First-principles data

According to r²SCAN, the 193Ir Mössbauer spectrum of LaIrPt in Imma has a quadrupole splitting (Ir) of -3.29 mm/s, a field gradient Vzz (Ir) of -21.3 ×10²¹ V/m² and a field gradient's asymmetry (Ir) of 0.03. According to r²SCAN, the 193Ir Mössbauer effect in AgNiIrF6 in P-31c, No. 163 has a quadrupole splitting (Ir) of -0.53 mm/s, a field gradient Vzz (Ir) of -3.42 ×10²¹ V/m² and a field gradient's asymmetry (Ir) of 0.00. According to r²SCAN, the 193Ir Mössbauer effect in Y2HfIr2In3 in Amm2, No. 38 has a quadrupole splitting (Ir) of 4.20 mm/s, a field gradient Vzz (Ir) of 25.5 ×10²¹ V/m² and a field gradient's asymmetry (Ir) of 0.65. According to r²SCAN, the 197Au Mössbauer effect in YAuZn3 in P2_1/m, No. 11 has a quadrupole splitting (Au) of 1.36 mm/s, a field gradient Vzz (Au) of 11.7 ×10²¹ V/m² and a field gradient's asymmetry (Au) of 0.80. At the r²SCAN level, the 197Au Mössbauer effect in AgAu2Bi2 in P4/mbm, No. 127 shows a quadrupole splitting (Au) of -0.44 mm/s, a field gradient Vzz (Au) of -4.03 ×10²¹ V/m² and a field gradient's asymmetry (Au) of 0.36. At the r²SCAN level, the 197Au Mössbauer spectrum of AuIn3Sn2S8 in R3m shows a quadrupole splitting (Au) of -0.54 mm/s, a field gradient Vzz (Au) of -5.09 ×10²¹ V/m² and a field gradient's asymmetry (Au) of 0.00. According to r²SCAN, the 193Ir Mössbauer effect in ScNiIrSi2 in I-4m2, No. 119 has a quadrupole splitting (Ir) of -0.57 mm/s, a field gradient Vzz (Ir) of -3.72 ×10²¹ V/m² and a field gradient's asymmetry (Ir) of 0.07. At the r2SCAN+rVV10 level, the 197Au Mössbauer spectrum of AuAsAt in P-1 shows a quadrupole splitting (Au) of 1.94 mm/s, a field gradient Vzz (Au) of 17.1 ×10²¹ V/m² and a field gradient's asymmetry (Au) of 0.68. According to r2SCAN+rVV10, the 197Au Mössbauer effect in CdAu2Br8 in C2/c, No. 15 has a quadrupole splitting (Au) of 0.24 mm/s, a field gradient Vzz (Au) of 2.12 ×10²¹ V/m² and a field gradient's asymmetry (Au) of 0.56. According to r²SCAN, the 193Ir Mössbauer effect in CsIrPoO6 in Imma, No. 74 has a quadrupole splitting (Ir) of -1.15 mm/s, a field gradient Vzz (Ir) of -6.91 ×10²¹ V/m² and a field gradient's asymmetry (Ir) of 0.71. At the r2SCAN+rVV10 level, the 197Au Mössbauer spectrum of SrAuSb in P63/mmc shows a quadrupole splitting (Au) of 4.22 mm/s, a field gradient Vzz (Au) of 39.8 ×10²¹ V/m² and a field gradient's asymmetry (Au) of 0.00. At the r²SCAN level, the 197Au Mössbauer effect in SrAuZn3 in I4mm, No. 107 shows a quadrupole splitting (Au) of -0.98 mm/s, a field gradient Vzz (Au) of -9.26 ×10²¹ V/m² and a field gradient's asymmetry (Au) of 0.00. According to r²SCAN, the 193Ir Mössbauer effect in Sc3IrZn2 in Cmmm, No. 65 has a quadrupole splitting (Ir) of 1.21 mm/s, a field gradient Vzz (Ir) of 7.16 ×10²¹ V/m² and a field gradient's asymmetry (Ir) of 0.77. At the r²SCAN level, the 193Ir Mössbauer effect in Ra3IrO6 in C2/m, No. 12 shows a quadrupole splitting (Ir) of -0.33 mm/s, a field gradient Vzz (Ir) of -2.10 ×10²¹ V/m² and a field gradient's asymmetry (Ir) of 0.19. According to r2SCAN+rVV10, the 197Au Mössbauer effect in Cs3NaAu2As2 in Pm, No. 6 has a quadrupole splitting (Au) of -5.53 mm/s, a field gradient Vzz (Au) of -52.0 ×10²¹ V/m² and a field gradient's asymmetry (Au) of 0.12. At the r2SCAN+rVV10 level, the 197Au Mössbauer effect in AuGaBr5 in C2/c, No. 15 shows a quadrupole splitting (Au) of 1.51 mm/s, a field gradient Vzz (Au) of 12.4 ×10²¹ V/m² and a field gradient's asymmetry (Au) of 0.97.